DFT results

Crystal & System & Theory & Remark & Result \\
\hline
bare θ-TaN(0001), ending in Ta & surface Ta atom (bonded to 3 N, and to 2 C and O of the adsorbate; level with the adsorbate-free surface's top heavy atom; one of 2 alike) beside reacted hexafluoroacetylacetone (enol) (split into C5HF6O2 (on Ta) and H (on Ta)), at a coverage of 1.12/nm² & r2SCAN ΔSCF on r2SCAN+rVV10 geometries & its lab check passed, but had no case like this; the surface is metastable, as it has a lower form; its calibration, in a metal, may not carry over; other products may be lower & Ta 4f7/2 core-level binding energy relative to E_F (calibrated against one experimental peak) 22.92 eV \\
adsorbate-free Ta (110) facet & surface Ta atom (bonded to 10 Ta, and to Ge of the adsorbate; level with the adsorbate-free surface's top heavy atom) beside reacted GeH4 (split into GeH (on Ta) and 3 × H (on Ta)), at a coverage of 0.81/nm² & RPBE ΔSCF on r2SCAN+rVV10 geometries & its lab check passed, but had no case like this; other products may be lower & Ta 4f7/2 core-level binding energy relative to E_F (calibrated against one experimental peak) 21.75 eV; Ta 4f7/2 chemical shift referenced to the substrate's own Ta 4f7/2 line 0.19 eV \\